reaction Ru(CH3NC(CH2)NCH3)(Me-amd)(CO)2* → Ru(Me-amd)(CO)2* + CH3NC(CH2)NCH3* on Ru(10-11), Me-amd: N,N'-dimethylacetamidinate | optB88-vdW//rev-vdW-DF2 (remark: this method puts whole depositions too far uphill) | ΔE_rxn (species adsorbed separately) -0.87 eV
bare Mo(110), reaction WF6 → WF5* + F* (dissociative adsorption), 1.12 nm² cell | RPBE//r2SCAN+rVV10 (remark: not checked against measurements) | best-site reaction energy, separated reactants to product (best of the sites found) -1.66 eV
Al(CH3)3F + RuF4 → Al(CH3)2F + Ru(CH3)F4 reaction with all species adsorbed on Al-terminated RuAl(100) | rev-vdW-DF2 (remark: this method puts whole depositions too far uphill) | ΔE_rxn (species adsorbed separately) 0.10 eV
amorphous SiO2 with 4.1 OH per nm², reaction [C4H9O3P]H* + Hf(NEtMe)4 → [C4H9O3P]Hf(NEtMe)3* + HNEtMe (Hf(NEtMe)4 = tetrakis(ethylmethylamido)hafnium) at a full inhibitor layer of butylphosphonic acid (bound by BuPO3H2 + OH* → PC4H10O3* + H2O; 3.4 per nm²), less one molecule per cell,, 1.45 nm² cell | optB88-vdW//r2SCAN+rVV10 (remark: not checked against measurements; a chelated product may be lower; one patch of a glass that a learned potential made; the slab has a lower form) | energy of the adsorbed products relative to the separated reactants -3.15 eV | overall energy change of reaction from isolated reactants to isolated products -2.42 eV
clean (111) surface of copper, reaction C5H4N* + H2O → pyridine + OH* at a full inhibitor layer of pyridine (bound by pyridine → C5H4N* + ½ H2; 4.7 per nm²), 1.48 nm² cell | optB88-vdW//r2SCAN+rVV10 (remark: r2SCAN+rVV10 missed its lab check on layers' densities and losses) | energy of the adsorbed products relative to the separated reactants -0.54 eV | overall energy change of reaction from isolated reactants to isolated products 0.19 eV | gaseous product desorption energy 0.74 eV
clean (110) surface of tungsten, reaction AlCl3 → AlCl2* + Cl* at a full inhibitor layer of butanethiol (bound by BuSH → C4H9* + S* + ½ H2; 2.7 per nm²), 1.48 nm² cell | rev-vdW-DF2//r2SCAN+rVV10 (remark: not checked against measurements; the inhibitors move aside, over an unknown barrier) | energy of the adsorbed products relative to the separated reactants -1.74 eV
bare TiN(100) slab, reaction Hf(NMe2)4 → Hf(NMe2)3* + NMe2* (Hf(NMe2)4 = tetrakis(dimethylamido)hafnium), 1.16 nm² cell | rev-vdW-DF2//r2SCAN+rVV10 (remark: not checked against measurements) | energy of the adsorbed products relative to the separated reactants -1.86 eV
otherwise hydrogen-covered silicon (001)-(2×1) surface, reaction BH2* + H* → BH* + H2(g) (elimination from an adsorbed fragment; the group's H leaves with the other site's H) at the two atoms of one dimer (Si-BH2 and Si-H), 2.36 nm² cell | ωB97M-V//r2SCAN+rVV10 (remark: not checked against measurements) | best-site reaction energy, products separated 1.77 eV
ligand dissociation Ir(C2H4)2(acac)* → acac* + Ir(C2H4)2* on the (111) facet of Ir, acac: acetylacetonate | RPBE//rev-vdW-DF2 (remark: this method puts whole depositions too far uphill) | ΔE_rxn (species adsorbed separately) -0.75 eV
surface reaction Mo(NH3)(CO)3(ads) → Mo(CO)3(ads) + NH3(ads) on Mo/N-terminated β-Mo2N(001) | rev-vdW-DF2 (remark: this method puts whole depositions too far uphill; the program warned about an electronic state) | ΔE_rxn (species adsorbed separately) 0.22 eV
MoOI_ads → MoO_ads + I_ads on silicon-terminated tetragonal MoSi2(112) | RPBE//rev-vdW-DF2 (remark: this method puts whole depositions too far uphill) | ΔE_rxn (species adsorbed separately) 0.14 eV
CCHCHCC(a) → CHCC(a) + CHC(a), CoAl(110), Al/Co termination | optB88-vdW//rev-vdW-DF2 (remark: not checked against measurements) | ΔE_rxn (species adsorbed separately) 1.03 eV